Computed values

compound, case, theory, remark, result
pristine NiSi(010) in the Pnma setting with b as the smallest lattice parameter, "surface Si atom (bonded to 4 Ni and Si, and to Ti of the adsorbate; 0.1 Å below the adsorbate-free surface's top heavy atom) beside reacted TiBr4 (split into Br3Ti (on Ni and Si) and Br (on Si)), coverage 0.89 per nm²", r2SCAN ΔSCF on r2SCAN+rVV10 geometries, "its lab check passed, but had no case like this; the thin slab distorts; the surface is metastable, as it has a lower form; other products may be lower", "Si 2p3/2 core-level binding energy (CLBE, Fermi-level reference, aligned to one measured peak) 99.03 eV; Si 2p3/2 binding energy shift relative to the substrate peak -0.54 eV; Si 2p3/2 CLS in the initial-state approximation, relative to the substrate peak -0.48 eV; relaxation contribution to the Si 2p3/2 chemical shift with respect to the substrate peak -0.06 eV"
Ge vacancy near the HfO2/Ge(001) interface, "3.2 Å into the Ge from interface 1, the upper (001) face of Ge against HfO2, at a site bonded to 4 Ge", TASK, one site in one model; a metastable level in HSE06; includes a wider rearrangement of the stack; an unsure charge correction; the same calculation in HSE06 missed its lab check, thermodynamic transition level ε(+1/0) relative to the Ge valence band maximum 0.68 eV